Calculated properties

- ordered Cd0.625Hg0.375Se0.75Te0.25 (space group R3m), uniaxial strain ∥ [1-100]: -0.75%: HISS average volume per atom 30.0 Å³ per atom